Crystal & Symmetry & Case & Method & Remark & Work function [eV] \\
\hline
TiPdGe(11-20) surface & P6_3mc & d_slab = 8.4 Å & r2SCAN meta-GGA & - & 4.4 \\
Hf2TiCrC4(010) surface & C2/m & d_slab = 7.8 Å & HSE06 hybrid DFT & doubtful & 3.6 \\
Pt3Cu(11-20) surface & R-3m & d_slab = 6.8 Å & HSE06 hybrid DFT & - & 4.7 \\
BaSr4Ca(110) surface & P4/mmm & d_slab = 10.0 Å & r²SCAN+SOC & doubtful: the cells may differ in a second way, such as a distortion that only some of them made, so their differences needn't come from the stated change & 2.5 \\
TaPt3Ni(001) surface & C2/c & d_slab = 8.9 Å & DFT (PBEsol) & - & 5.2 \\
ZrAl2Si(100) surface & I4/mmm & d_slab = 3.8 Å & MS-PBEl & - & 4.4 \\
SrLaAg2Ge2(11-20) surface & P-3m1 & d_slab = 4.5 Å & EV93 & - & 2.8 \\
SrPtIn(001) surface & P2_13 & d_slab = 3.5 Å & DFT (PBEsol) & - & 3.7 \\
IrCoGa2 & P4/mmm & (110) surface, 4.2 Å film & HISS & - & 4.9 \\
Y2Pt2Sn & P4/mbm & (100) surface, 11.4 Å film & r²SCAN+SOC & - & 3.1 \\
CaY2Zn2 & - & (100) thin film, roughly 12 angstroms thick, using the ordered phase's crystallographic axes, outermost yttrium atoms replaced by erbium & DFT (PBEsol) & - & 3.2 \\
B8 AlP(10-10) surface & - & d_slab = 12.4 Å & r2SCAN meta-GGA & - & 5.9 \\
NbSe5 & - & Br at the Se position (next to 1 Nb and 2 Se) in a sheet, substituted fraction x = 1/30 & WC & - & 4.2 \\
LaIr2Ge2(100) surface & P4/nmm & d_slab = 4.3 Å & optB88-vdW & - & 4.2 \\
TaPd & P4/nmm & (100) surface, 6.6 Å film & r2SCAN meta-GGA & - & 4.0 \\
La2AuGe & - & (110) thin film, approximately 10 Å thick, indexed in the unit cell of the ordered structure & DFT (PBEsol) & - & 2.9 \\